| compound | case | method | remark | result |
|---|---|---|---|---|
| amorphous indium gallium zinc oxide with an atomic ratio of In:Ga:Zn = 1:3:6 | Zn atom (bonded to 4 O; 3.96 Å from the defect) at an O vacancy holding one H (charge +1; as H on metal; the missing O was bonded to 1 Ga and 2 Zn; nearest metals Zn at 1.8 Å, Ga at 1.8 Å, Ga at 2.8 Å, Zn at 2.9 Å and Zn at 3.4 Å) | r2SCAN meta-GGA | not checked against measurements; a learned potential made the glass; without the cell's charged background, about 0.2 eV higher per unit of positive charge; with the core hole its sign may differ | initial-state Zn 1s core-level binding energy shift relative to the Zn average in the defect-free film 0.39 eV; Zn 1s binding energy shift in the initial-state approximation, relative to the same atom without the defect 0.04 eV |
| amorphous Hf2Si2O5N2 | reaction Si-O + H2 → Si-H + H-O of one molecule with one Si-O bond, at one 1.66 Å bond picked as typical, with the attacked Si bonded to 2 O and 2 N, and the leaving O to 1 Si and 2 Hf at angles of 92° and 97° to the bond | rev-vdW-DF2 on r²SCAN+rVV10 geometries | the same calculation in r2SCAN+rVV10 missed its lab check on reaction energies; a learned potential made the glass; other bonds change too; the search is unsure in glasses with a metal | ΔE_rxn (vs. free molecule + empty glass, negative = favourable) 1.77 eV |
| clean Ni(111) single-crystal surface | ordered monolayer of the amine C8H19N (R-NH2 → RNH2*, R = octyl), areal density 5.5 nm⁻², 2-molecule supercell | BEEF-vdW on rev-vdW-DF2 geometries | this kind of calculation missed its lab check; such changes were mostly too negative; not every molecule is bonded to the surface | work function change upon coating -2.10 eV |
| uncoated TiN(100) substrate | ordered monolayer of the alcohol C8H18O (R-OH → RO* + ½ H2, R = octyl), areal density 3.2 nm⁻², 2-molecule supercell | optB88-vdW on rev-vdW-DF2 geometries | this kind of calculation missed its lab check; such changes were mostly too negative; noisy by about 0.05 eV | work function change upon coating 0.36 eV |
| the intermediate in the aqueous cleavage of the Si-N bond of Si(NH2)3-NH2 (a cluster model of silicon nitride) by water | 1 further explicit water, in pure water, associative path; at this point: adduct | B3LYP-D4/C-PCM | - | d(Si–N) for the bond to the leaving group 2.114 Å; new-bond length d(Si–O) 1.740 Å; new bond–leaving group bond angle 179 ° |
| uncovered (110) face of tantalum | C atom (in C10H8Mg; bonded to H and 2 C, and to Ta of the surface; one of 2 alike) of reacted MgCp2 (split into C10H8Mg (on Ta) and 2 × H (on Ta)), coverage = 0.81/nm2 | RPBE ΔSCF on r²SCAN+rVV10 geometries | not checked against measurements; other products may be lower | core-level C 1s binding-energy shift (relative to C bonded to H, 2 C and Mg in gaseous MgCp2, after adding the adsorbate-free surface's work function) -1.32 eV |
| amorphous SiO₂ surface with 4.1 OH groups per nm² | band of the Si-O stretch of O bonded to Hf and Si (mixed with the antisymmetric Hf-O stretch of O bonded to Hf and Si; Si-O stretch of OH bonded to Si; the lower in wavenumber of 2 such; one mode per cell) at the reacting site after the step O-H* + O-HfI3* → (O)2HfI2* + HI (earlier: HfI4 binds at O-H and loses I as HI), simulation cell of 1.5 nm² | GGA-PBEsol | not checked against measurements; one small patch, and a learned potential made the glass; the product may have lower forms | IR intensity per cell with the field normal to the surface 7.9 km/mol |
| (Sc, V) co-doped monoclinic Hf₀.₅Zr₀.₅O₂ (P21/c) with 9.38% Sc and 9.38% V on the cation sites | cell and ions relaxed to zero stress, single Hf₁₃Zr₁₃Sc₃V₃O₆₄ SQS cell | HSE06 on r²SCAN+rVV10 geometries | not checked against measurements | energy of the highest filled state with respect to the polar Pca2_1 phase's, with the anions as the alignment reference 0.05 eV; conduction band minimum relative to that of the polar Pca21 phase (aligned at the anions) 0.32 eV |